decomposition of surface-bound Rh(cyclo-C(CHCH₃)CHCHCHCH) to adsorbed Rh and adsorbed cyclo-C(CHCH₃)CHCHCHCH on rhodium (100) was studied in RPBE//rev-vdW-DF2 (remark: this method puts whole depositions too far uphill; an adsorbate's ring lies on the surface, and has nearly left its metal), where its ΔE_rxn (species adsorbed separately) equals -0.12 eV.
Within RPBE//rev-vdW-DF2, CH₃NH₂* on Al/Cu-terminated η2-CuAl(001), Miller indices in the b < c < a setting (remark: the same calculation in rev-vdW-DF2 missed its lab check) is found to have an adsorption energy (negative values indicate binding) of -0.79 eV and a formation energy relative to CH₄(g), NH₃(g) and H₂(g) of 0.37 eV.
a shorted capacitor of polar (Pca21) ZrO2 (001) between W(110) electrodes (8 cation planes thick, bcc W strained to fit the film, abrupt single-domain model, polarization counted from cubic fluorite, with 1/2 H added for each outermost cation at its top interface, polarized toward the top interface) was studied in RPBE on r²SCAN+rVV10 geometries (remark: not checked against measurements), where its normal component of the electric field within the film (negative if directed against the polarisation) equals 0.9 MV/cm.
the intermediate in the aqueous oxidation of the Si-Si bond of SiH2F-SiH3 (a cluster model of silicon) by peracetic acid with HF (3 further explicit waters, etchant at 1 mol/L, its parts already together, multistep oxidation; at this point: adduct) was studied in ωB97M-V/SMD//B3LYP-D4, where its Si(central)–Si(leaving) Wiberg index equals 0.93, its IAO net charge q(Si) of the central atom equals 0.92 e, its IAO-derived partial atomic charge on the Si being displaced equals 0.32 e and its Wiberg bond order of the new Si–O bond equals 0.36.
Within ωB97M-V/C-PCM//B3LYP-D4, the aqueous cleavage of the Cd-S bond of Cd(OH)(H2O)2-SH (a cluster model of CdS) by HBr (3 further explicit waters, etchant at 1 mol/L, its parts already together, a path on which the metal first binds the new group) (remark: this method missed its lab check; the metal has fewer neighbors than in many solids, so may react far more easily than its film; the metal may hold too few waters; ωB97M-V's barriers on metals are below measured ones) is found to have an activation free energy at 25 °C (largest rise from the reactants or any earlier minimum) of 49.2 kJ mol⁻¹ and a log10(k_Eyring/s⁻¹) per bond at 25 °C with 1 mol/L pre-associated etchant of 4.2.
A pair made of Mg replacing Si and antisite Si on the C sublattice (Mg_Si–Si_C) in 4H-silicon carbide (Si on h and C on k, m = 1 μB at charge +1, m = 0 μB at charge 0, q = 0 in a metastable configuration) was studied in HISS (remark: it has rearranged away from the named sites; one charge is never the lowest (negative U); other motions may carry the capture; the carrier moves to other atoms on the way, and a lower barrier may exist; such barriers missed their lab check, and real ones can be far lower), where its Eb (Marcus), hole capture, q = 0 equals 0.02 eV.
Within r²SCAN, a Zn atom (bonded to 4 O; 3.33 Å from the defect) at an O vacancy holding one H (charge -1; as H on metal; the missing O was bonded to 2 Ga and 1 Zn; nearest metals Ga at 1.4 Å, Ga at 1.6 Å, Zn at 1.7 Å, Zn at 3.2 Å and Zn at 3.3 Å) in amorphous Ga-Zn-O with Ga:Zn = 1:5 (remark: such values missed their lab check; a learned potential made the glass; it may ionize in a larger cell; metals trap two of the electrons, and in HSE06 such forms are almost never as stable as charge +1; the sign means little, as η is near 1) is found to have a ⁶⁷Zn quadrupolar coupling constant C_Q of 14.6 MHz and an EFG tensor asymmetry of 0.96.
Within rev-vdW-DF2, the N-terminated ε-TaN(101̄1) surface with one N atom of its top plane replaced by Zr (zirconium relaxes away from the ideal site) (remark: this method missed its lab check on pure metals) is found to have a substitutional formation energy of Zr on the N site relative to bulk Zr and NH₃(g) − 3/2 H₂ of 2.58 eV.
The band of the N-C stretch of CH2 bonded to C and N (mixed with the N-C stretch of CH3 bonded to N; one mode per cell) at the reacting site after the step Si-H* + Hf(NEtMe)4 → Si-NEtMe* + HfH(NEtMe)3 on Si(100)-(2×1), with one H on each dimer atom (1.2 nm² cell) was studied in rev-vdW-DF2 (remark: not checked against measurements; the product may have lower forms), where its infrared band strength per cell for out-of-plane polarisation equals 1.7 km/mol.
Within r²SCAN+rVV10, the band of the C-C stretch of CH3 bonded to C (mixed with the N-C stretch of CH2 bonded to C and N; rock of CH3 bonded to C; the lower in wavenumber of 2 such; one mode per cell) at the reacting site before the step O-H* + O-Hf(NEtMe)3* → (O)2Hf(NEtMe)2* + HNEtMe (earlier: Hf(NEtMe)4 binds at O-H and loses NEtMe as HNEtMe) on amorphous SiO2 with 4.1 OH per nm² (1.5 nm² cell) (remark: such values missed their lab check in r2SCAN+rVV10; one small patch, and a learned potential made the glass) is found to have a ν̃_harm of 892 cm-1 and a harmonic frequency ω of the deuterated analog (D for H) of 740 cm-1.
The etch step (*Ge)2GeF2 + HCl(g) → (*Ge)GeClF2 + *GeH (HCl breaking the Ge-Ge back bond; once the site has reacted with 1 HF) on Ge(111), with one H on each top Ge atom (1.25 nm² cell) was studied in RPBE//r²SCAN+rVV10 (remark: r2SCAN+rVV10 missed its lab check on barriers), where its activation energy Ea with respect to the adsorbed reactant state equals 1.86 eV, its E(TS) − E(separated reactants) equals 1.81 eV and its reverse activation energy equals 1.51 eV.
Within r²SCAN+rVV10//rev-vdW-DF2, the reaction I2* → 2 I* on Ni/Si-terminated NiSi(111) precovered with 13.0 O per nm² (1.16 nm² cell) (remark: the same calculation in rev-vdW-DF2 missed its lab check on clean surfaces' barriers; the surface itself rearranges; the layer rearranges into a lower form than its reference; an adsorbed state may be short-lived; the layer has a lower arrangement that the search missed; counts from the reactant's rearranged layer; the top may be too high, as its layer is in a higher form than the reactant's; may include a further rebuilding of the surface; only an estimate, as no saddle converged; the top lies below the separated reactants or products) is found to have an energy barrier for the surface reaction from the adsorbed initial state of -0.18 eV.
Within PBEsol on rescaled r²SCAN geometries, the Cu-O pair (Cu on Ir's site and O off-centre on a vacant Ir site) in Ir in Fm-3m (108-site supercell) (remark: not checked against measurements; may include binding to the vacancy beside O; only an order of magnitude, with no vibrational entropy) is found to have a log₁₀ K_pair at 100 °C (dilute-limit equilibrium ratio of pair concentration to the product of isolated-solute concentrations, all per host atom) of 3.5 and a log₁₀ K_pair at 400 °C (dilute-limit equilibrium ratio of pair concentration to the product of isolated-solute concentrations, all per host atom) of 2.3.
Within r²SCAN-D4//ωB97X-D3(BJ), the gas-phase ion-pair formation e⁻ + BCl2(NMe2) → BCl2⁻ + NMe2⁺ (rearranged) + e⁻ (remark: not checked against measurements) is found to have a thermochemical threshold at 0 K of 9.86 eV.
Within ωB97M-V/SMD//B3LYP-D4, the aqueous reaction H5FO9Si6 (SMILES F[Si]12O[SiH]3O[SiH]4O[SiH](O3)O[SiH](O[SiH](O4)O1)O2) + H3PO4 → H8FO13PSi6 (SMILES O=P(O)(O)O[Si]1(F)O[SiH]2O[SiH]3O[SiH](O)O[SiH](O3)O[SiH](O2)O1) (undissociated solutes at 1 mol L⁻¹ in pure water, no explicit solvent molecules) (remark: checked against only a few measurements) is found to have a Gibbs free energy change for the reaction at 25 °C of 25.9 kJ mol⁻¹ and a reaction electronic energy of -27.4 kJ mol⁻¹.
The band of the antisymmetric C-H stretch of CH3 bonded to O (2 modes per cell) at the reacting site before the step OMe* + H* → MeOH (earlier: MeOH dissociates at a bond to H) on clean Mo(110) (cell area 1.1 nm²) was studied in r²SCAN+rVV10 (remark: not checked against measurements), where its infrared band strength per cell for out-of-plane polarisation equals 0.1 km/mol.
Within r²SCAN+rVV10, an isolated ZrO₂(111) slab of 5 cation planes built from the cubic P4̄3m phase (-4.5% biaxial strain, clean surfaces, symmetry-constrained) (remark: not checked against measurements; keeps its phase only while its symmetry is held) is found to have a γ_surf (mean of both faces, relative to the equally strained crystal) of 1.0 J m⁻², an energy relative to the unstrained bulk monoclinic (P21/c) phase of 457.2 meV per cation, an energy relative to the most stable structure found for this film of 37 meV per cation and a vacuum level offset ΔE_vac (positive polar face minus negative polar face) of 0.36 eV.
Within r²SCAN-D4//ωB97X-D3(BJ), the gas-phase ligand exchange Ir(EtCp)(CO)2 + AlH3 → IrH(CO)2 + AlH2(EtCp) (remark: not checked against measurements) is found to have a ΔH_rxn at 298 K of 101.6 kJ mol⁻¹.
Sr replacing Hf (Sr_Hf) in ordered Hf₀.₅Zr₀.₅O₂ in Pc (polar orthorhombic phase, Hf and Zr in alternate (001) planes, charge -1, spin 1/2, about C1 symmetry, nucleus: O with 1 Hf at 2.08 Å, 1 O at 2.08 Å, 1 Zr at 2.10 Å and 1 Sr at 2.34 Å, with the most spin) was studied in DD-PBE0 on HSE06 geometries (remark: this charge is never the stable one), where its Fermi contact hyperfine coupling a_iso of ¹⁷O equals -50.4 MHz, its ¹⁷O anisotropic HFCC A_aniso (A∥ = A_iso + 2A_aniso) equals -94.7 MHz, its ¹⁷O quadrupole coupling constant equals -9.76 MHz and its atomic spin population (Voronoi partitioning) equals 0.586 electrons.
One N2 molecule in MgAl₂O₄ glass was studied in r²SCAN on r²SCAN+rVV10 geometries (remark: not checked against measurements; a learned potential made the glass; in some cells a lower path may be missing, or what the saddle joins is unconfirmed, or the top is approximate, as no saddle converged, or the gas is partly an ion, which semilocal DFT favours), where its median Ea for permeation (highest transition state on the easiest route through the glass vs. the free gas, n = 5 cells) equals 4.11 eV.
A Zn atom (bonded to 4 O; 3.93 Å from the defect) at an O vacancy holding two H (charge +2; as one H on metal and a hydroxyl; the missing O was bonded to 1 Ga and 3 Zn; nearest metals Zn at 1.8 Å, Zn at 1.9 Å, Ga at 2.2 Å, Zn at 2.9 Å and Ga at 3.3 Å) in amorphous In-Ga-Zn oxide (In:Ga:Zn = 1:3:2) was studied in r²SCAN (remark: not checked against measurements; a learned potential made the glass; without the cell's charged background, about 0.2 eV higher per unit of positive charge; with the core hole its sign may differ), where its Zn 1s binding energy shift without final-state effects, relative to the Zn average in the defect-free film equals -0.17 eV and its initial-state Zn 1s core-level shift (CLS) from the same atom's binding energy in the pristine structure equals -0.04 eV.
Within TASK, an N vacancy near the pseudomorphic Al₀.₂₅Ga₀.₇₅N/GaN(0001) interface (1.0 Å into the Al0.25Ga0.75N from interface 1, the Ga face, (0001), of GaN against Al0.25Ga0.75N) (remark: one site in one model; the same calculation in HSE06 missed its lab check) is found to have a Fermi level position above the GaN VBM where the stable charge state changes between +3 and +1 of 0.00 eV, a Fermi level position above the GaN VBM where the stable charge state changes between +1 and 0 of 2.73 eV and a Fermi level position above the GaN VBM where the stable charge state changes between 0 and -1 of 2.77 eV.
Zn on C's site in C in Fd-3m (charge 0, spin 1, about C2v symmetry, nucleus: C with 4 C at 1.49 to 1.56 Å, 1.49 Å from the atom with the most spin, mean of 4 alike) was studied in PBEsol on HSE06 geometries, where its ¹³C Fermi contact term a equals -5.01 MHz, its dipolar ¹³C hyperfine coupling constant T (A∥ = a_iso + 2T) equals 1.16 MHz and its atomic spin population (Voronoi partitioning) equals 0.013 electrons.
Within HSE06, O vacancy with added N near the amorphous HfO₂/amorphous InGaZn₄O₇ interface (within non-crystalline HfO₂, 0.2 Å from interface no. 1) (remark: one site in one model; the passivant doesn't stay bonded at the defect; a nearby site is lower; a lower state of another sort isn't counted; includes a wider rearrangement of the stack; this method missed its lab check) is found to have a +5/+4 trap level above the valence band edge of amorphous InGaZn₄O₇ of 1.76 eV and a +5/+2 trap level above the valence band edge of amorphous InGaZn₄O₇ of 1.85 eV.
near-interface V_O, SiO₂ on Si-strained Si₀.₇₅Ge₀.₂₅(110) (SiO₂ (amorphous), 0.7 Å in from interface 1, site with silicon coordination 2, μe at the Si₀.₇₅Ge₀.₂₅ valence band top, energy referred to O₂ molecules) was studied in HISS (remark: one site in one model; not checked against measurements), where its formation energy (q = 0) equals 5.39 eV.
Within r²SCAN+rVV10, Al/Mo co-substituted rutile TiO₂ (2 Al and 1 Mo per 16 f.u., each replacing one Ti) (stress-free Cm structure, most stable atomic arrangement found) (remark: not checked against measurements) is found to have an average distance from Ti to its bonded neighbors of 1.945 Å, a shortest Ti bond length of 1.811 Å, an effective coordination number of Ti of 5.8, a maximum displacement of titanium atoms from their ideal sites of 0.22 Å, an average distance from Al to its bonded neighbors of 1.914 Å and a shortest Al bond length of 1.889 Å.
Within r²SCAN with semicore states, an O atom (bonded to 3 Ga at 1.82 to 1.99 Å) in amorphous Ga-Zn oxide (Ga:Zn = 2:1) (defect-free, quenched sample 3) (remark: such values missed their lab check; a learned potential made the glass) is found to have an oxygen-17 quadrupolar coupling C_Q of 5.50 MHz.
Within r²SCAN, Pt replacing Te (Pt_Te) in paratellurite (tellurium dioxide) (remark: a lower state may be missing; the spin is unsure; this charge state isn't settled) is found to have a m_loc(Pt), q = +3, PAW-sphere projection of 0.04 μ_B.
A pair made of antisite Ga on the As sublattice and Si replacing As (Ga_As–Si_As) in ZB gallium arsenide (ground-state structure at each charge state q) was studied in HSE06 (remark: the spin is unsure), where its Fermi level above EV at which the stable charge state changes between +1 and 0, for a hydrostatic volume change of -1.5% equals 0.088 eV, its Fermi level above EV at which the stable charge state changes between +1 and 0, for a hydrostatic volume change of +1.5% equals 0.109 eV, its ε(+1/0) − E_VBM for the lowest-energy orientation under [110] uniaxial stress at -1% strain equals 0.025 eV and its ε(+1/0) − E_VBM for the lowest-energy orientation under [110] uniaxial stress at +1% strain equals 0.035 eV.
Within RPBE//rev-vdW-DF2, atomic I adsorbed on Ru/Si-terminated CsCl-type RuSi(110) precovered with 16.5 Ru per nm² (surface cell area 0.97 nm²) (remark: the same calculation in rev-vdW-DF2 missed its lab check on clean surfaces; the program warned about an electronic state) is found to have an adsorption energy (negative values indicate binding) of -2.99 eV and a coverage-induced change in adsorption energy from the clean surface (positive if weaker) of -0.88 eV.
Within r²SCAN+rVV10, the reaction Zn-O + H2 → Zn-H + H-O of one molecule with one Zn-O bond in Zn₂SiO₄ glass (site: one bond selected for low TS energy, length: 3.4 Å, attacked Zn neighbours: 3 O, leaving O neighbours: 1 Si + 1 Zn, angles to the bond at O: 107°, 120°) (remark: barely checked against measurements; a learned potential made the glass; other bonds change too; probably about 0.2 eV too low, to judge by coupled cluster on molecules; the search is unsure in glasses with a metal; reducing the cations instead may be far more favourable; the attacked bond doesn't fully break) is found to have an activation energy Ea from the lowest-energy pre-reaction state at the bond of 0.10 eV.
Within r²SCAN molecular dynamics, the recoil ejection of I from the surface of initially clean Cu(111) with 4.6 I atoms added per nm² (single trajectory, topmost I bonded to 3 Cu atoms of the slab and given 3.092 eV of kinetic energy along the outward normal, 0.66 nm² supercell, T = 0 K) is found to have an out-of-plane kinetic energy of the iodine atom at 24.76 fs of 2.60 eV, an out-of-plane kinetic energy of the iodine atom at 53.92 fs of 1.82 eV, an out-of-plane kinetic energy of the iodine atom at 88.66 fs of 1.18 eV, an out-of-plane kinetic energy of the iodine atom at 124.53 fs of 0.77 eV, an out-of-plane kinetic energy of the iodine atom at 178.34 fs of 0.46 eV and an out-of-plane kinetic energy of the iodine atom at 250.08 fs of 0.28 eV.